Simulation summary

TiTaNbCo9 (P4mm), +2.4% biaxial strain in the (001) plane, other dimensions held by PET-OMAD-S (machine-learned potential) → total energy per atom referenced to zero strain 19.91 meV per atom, mean in-plane normal stress in the tension-positive convention 11.57 GPa
MnFe₂Ni₃ (Pmmm, #47), -1.5% (100) biaxial strain by PET-OMat-S (machine-learned potential) → mean atomic volume 11.1 Å³/atom
TiTaO₄ (Cmmm, #65) by DFT (PBEsol) → lattice constant a 6.619 Å, b-axis lattice constant 6.748 Å, unit-cell parameter c 2.984 Å, theoretical density 7.298 g/cc, mean NN distance 1.997 Å, shortest bond length from Ti to its first coordination sphere 1.988 Å
fluorite-type cobalt disilicide by PET-MAD-S 1.6 (machine-learned potential) → Voigt–Reuss–Hill shear modulus 62.06 GPa, aggregate Young's modulus Y (VRH) 165.4 GPa, C11 219.8 GPa, C12 137.4 GPa, C44 81.68 GPa [experimental value: Young's modulus 160 GPa, C11 225 GPa (single crystal, 298 K, ultrasonic), C12 138 GPa (single crystal, 298 K, ultrasonic), C44 84 GPa (single crystal, 298 K, ultrasonic)]